p(2×2) asymmetric-dimer reconstruction of clean Si(100), surface Si atom (bonded to 3 Si, and to Hf of the adsorbate; 0.3 Å below the adsorbate-free surface's top heavy atom) beside the adsorbed product of the step HfCp(NMe2)3 → Hf(C5H5)(NMe2)2* + NMe2*, adsorbed at an areal density of 0.85/nm²; PBEsol ΔSCF on r2SCAN+rVV10 geometries (remark: its lab check passed, but had no case like this; the product may have lower forms); core-level Si 2p3/2 binding energy (from the vacuum level of the adsorbate-free surface, calibrated to one measured line): 104.11 eV; core-level Si 2p3/2 binding-energy shift (relative to the substrate's own line): -0.23 eV
amorphous Ta$_2$O$_5$ film surface with an areal OH density of 4.7/nm², reaction Hf(NMe2)4 → Hf(NMe2)3* + NMe2* (Hf(NMe2)4 = tetrakis(dimethylamido)hafnium), lateral cell area: 1.27 nm²; r2SCAN+rVV10 (remark: this method missed its lab check on barriers; crowded by its periodic images; one patch of a glass that a learned potential made; the slab has a lower form); activation barrier (from the adsorbed state): 0.30 eV; transition-state energy (relative to the separated reactants): -1.91 eV
cubic gallium phosphide, H–Zn complex (H$_{\mathrm{i}}$–Zn$_{\mathrm{Ga}}$), charge 0, C3v symmetry, local vibrational mode: the highest of 4, mainly a stretch of P-H; PBEsol at r2SCAN's lattice; harmonic wavenumber (64-site cell, one k-point): 2343 cm-1
H-terminated Ge(111), band of the Ge-H stretch of GeH bonded to three Ge (one mode per cell) at the reacting site before the step GeH3(g) + H* → GeH4(g) (at a surface Ge atom), lateral cell size 1.2 nm²; r2SCAN+rVV10; mean length of the stretching bonds: 1.545 Å; Cartesian force constant between the bond's two atoms (along the bond): 14.6 eV/Å²
RuAl [Pm-3m], free-standing 0.78 nm thick (111) film, 9 atomic layers, both faces Al-terminated, with 6.5 Cl atoms/nm² adsorbed in an ordered layer on the top face, 300 K, current along [10-1]; PBEsol on rescaled r2SCAN geometries (remark: not checked against measurements); ballistic conductance per width: 6.38 G₀/nm; ballistic conductance per cross-sectional area: 0.639 ×10¹⁵ S/m²; ratio to the bulk's ballistic conductance per area: 0.466; ratio to the bulk's conductivity (at the same constant relaxation time): 0.284; ratio to the clean film's ballistic conductance (along the same crystal direction): 1.23
non-crystalline InGaZnO$_4$, O atom (bonded to 1 In and 3 Zn; 3.74 Å from the defect) at an O vacancy holding one H (charge -1; as H on metal; the missing O was bonded to 1 In and 3 Zn; nearest metals Zn at 1.7 Å, Zn at 1.9 Å, Zn at 2.6 Å, In at 3.1 Å and Ga at 3.3 Å); HSE06 on r2SCAN geometries (remark: such values missed their lab check; a learned potential made the glass; metals trap two of the electrons, and in HSE06 such forms are almost never as stable as charge +1); quadrupole coupling C_Q of ¹⁷O: -2.44 MHz
free-standing (110) slab of cubic (Fm-3m) HfO$_2$ with 8 cation layers, before adsorption; r2SCAN+rVV10 (remark: not checked against measurements; the film left that phase as it relaxed, and what it became depends on the search); excess energy per surface area (mean of both faces, relative to the crystal): 1.648 J/m²; energy relative to the bulk monoclinic (P21/c) phase: 665.0 meV per cation; magnitude of the difference between its faces' vacuum levels: 0.00 eV
gas-phase reaction Hf(NCO)(NMe2)3 → Hf(NMe2)3 + NCO; CCSD(T)//PBE0-D3(BJ) (remark: not checked against measurements); bond dissociation enthalpy at 298 K: 551.7 kJ/mol